DFT results

Calculations on a Ga atom (bonded to 4 O; to 5 O without the defect; 2.20 Å from the defect) at an O vacancy (charge 0; the missing O was bonded to 1 In, 1 Ga and 2 Zn; nearest metals Zn at 2.1 Å, Ga at 2.2 Å, In at 2.3 Å, Zn at 2.4 Å and Zn at 3.0 Å) in low-density non-crystalline InGaZnO$_4$ (mass density 4.75 g/cm³) with LAK on r2SCAN geometries (remark: such values missed their lab check; a learned potential made the glass) yield a ⁷¹Ga QCC (C_Q) of 26.9 MHz.